| formula | case | theory | remark | specific resistance added to the clean boundary's [fΩ m²] | specific resistance [fΩ m²] | mean electron reflection probability [%] | Landauer conductance per area [×10¹⁵ S/m²] |
|---|---|---|---|---|---|---|---|
| Sc-doped (10-11)[1-210] symmetric tilt grain boundary in hcp Ru | taking the place of ruthenium atoms, 7.6 solute atoms per square nanometre | PBEsol + Landauer transport | the same calculation in r2SCAN missed its lab check on pure metals' clean boundaries; may not be converged | 0.679 | 0.963 | 60.9 | 0.6323 |
| C-decorated Σ17 [001](530) symmetric tilt GB of bcc-Mo | interstitial solute, areal density 1.15 nm⁻² | LAK + Landauer transport | the same calculation in r2SCAN missed its lab check on pure metals' clean boundaries; may not be converged | -0.078 | 0.858 | 49.8 | 0.5802 |
| phosphorus at a coherent Σ3 (111)[1-10] twin boundary in face-centered cubic iridium | taking the place of iridium atoms, 1.3 solute atoms per square nanometre | PBEsol + Landauer transport | the same calculation in r2SCAN missed its lab check on pure metals' clean boundaries; may not be converged | 0.116 | 0.212 | 28.9 | 1.362 |
| Si substituting for Ru at the Σ3 (112)[1-10] symmetric tilt grain boundary in CsCl-type RuAl | 4.59 solute atoms per nm² | LAK + Landauer transport | the same calculation in r2SCAN missed its lab check on pure metals' clean boundaries; the solute changed the boundary's structure; may not be converged | 1.27 | 1.97 | 72.9 | 0.3698 |
| symmetric (101)[010] tilt GB in CuAl₂ (θ phase) decorated with F interstitials | with 4.34 solute atoms per square nanometre | r²SCAN + Landauer transport | this method missed its lab check on pure metals' clean boundaries; a lower structure of the clean boundary exists; the solute changed the boundary's structure; may not be converged | 0.446 | 1.11 | 52.1 | 0.4678 |
| Al in the core of the Σ13 (431)[-111] STGB in FCC Cu | taking the place of copper atoms, 1.02 solute atoms per square nanometre | r²SCAN + Landauer transport | this method missed its lab check on pure metals' clean boundaries; may not be converged | -0.002 | 0.139 | 13.9 | 0.9967 |
| Ni in place of Ti at the (011) twin boundary in C54-phase TiSi₂ | 3.53 solute atoms per nm², axes named a < b < c | PBEsol + Landauer transport | the same calculation in r2SCAN missed its lab check on pure metals' clean boundaries; may not be converged | 1.53 | 2.31 | 58.6 | 0.2531 |
| L12 Al₃Sc Σ5 (210)[001] symmetric tilt boundary with Al replacing Sc | with 0.89 solute atoms per square nanometre | LAK + Landauer transport | the same calculation in r2SCAN missed its lab check on pure metals' clean boundaries; may not be converged | 0.17 | 1.73 | 49.8 | 0.2884 |